First-principles data

crystal, symmetry, case, experimental value, method, remark, computed E_gap [eV]
NbPtSe2Te2, "P-3m1, #164", -, -, HSE06, -, 0.00
TiSn3S2Se4Te2, "P3m1, #156", -, -, PBEsol+DMFT, -, 0.00
Nb3Mn2Pd, "P4/mmm, #123", -, -, r2SCAN, -, 0.00
orthorhombic-I zirconium oxide, "Pbca, #61", "biaxial ε_∥ = +0.8%, (001) plane", ZrO2 (phase not stated): band gap 5.8 eV (gate oxide), GW (G0W0 from HSE06), -, 5.66
Bi2O2Te, I4/mmm, -, -, rMS-RPBEl, -, 0.00
Ta3Mn5Co3Zn, "P3m1, #156", -, -, HSE06, -, 0.00
In2Ga2PSb3, "P3m1, #156", "biaxial ε_∥ = -1.6%, (0001) plane", -, r²SCANh, doubtful, 0.16
Ru4CoIr7, "C2, #5", "uniaxial strain ∥ [010]: -3.6%, transverse dimensions constant", -, HSE06, -, 0.00
Nb6Mo5Ni, Immm, -, -, r2SCAN, -, 0.00
In2WO6, I-42m, -, -, HSE06, -, 3.58
Ag2TlSe2, "I4/mmm, #139", cell parameters taken from Cu2TlSe2, -, AM05, -, 0.00
Cd3S2Te, "Cm, #8", "biaxial ε_∥ = +1.5%, (001) plane", -, HSE06, -, 1.40